formula & space group & theory & result \\
\hline
AgGaAl4 & P21/m & DFT-r2SCAN & 46 component of the elastic stiffness tensor in Voigt notation 8.1 GPa \\
intermetallic Mg8CoGa2 & C2/m, monoclinic & DFT-r2SCAN & minimum magnesium–cobalt bond distance d_min 2.69 Å; minimum magnesium–gallium bond distance d_min 2.79 Å \\
CoV2O10P2 & P2_1/c, monoclinic & r2SCAN+U & electron effective mass along the c axis 2.2 m₀; b-axis electron effective mass 40 m₀ \\
calcium indium fluoride (CaInF5) & C2/c, monoclinic & DFT-r2SCAN & 11 component of the elastic stiffness tensor in Voigt notation 168 GPa; 12 component of the elastic stiffness tensor in Voigt notation 17.2 GPa; 13 component of the elastic stiffness tensor in Voigt notation 54.5 GPa; 22 component of the elastic stiffness tensor in Voigt notation 138 GPa; 23 component of the elastic stiffness tensor in Voigt notation 50.1 GPa; 33 component of the elastic stiffness tensor in Voigt notation 106 GPa \\
lanthanum zinc iridium oxide (La2ZnIrO6) & R-3, rhombohedral & DFT-r2SCAN & 15 component of the elastic stiffness tensor in Voigt notation 11.8 GPa \\
thorium ruthenium boride (Th2RuB10) & Pbam, orthorhombic & DFT-r2SCAN & real permittivity ε′ at 633 nm 5.3; Im(ε) at 633 nm 11 \\
yttrium scandium antimonide (Y4ScSb5) & I4/m, tetragonal & DFT-HSE06 & computed electronic band gap Eg with SOC included 0.00 eV \\
intermetallic Mg3In2Sn6 & P-1, triclinic & DFT-r2SCAN & 45 component of the elastic stiffness tensor in Voigt notation 0.6 GPa; 46 component of the elastic stiffness tensor in Voigt notation 0.5 GPa; 56 component of the elastic stiffness tensor in Voigt notation 2.0 GPa \\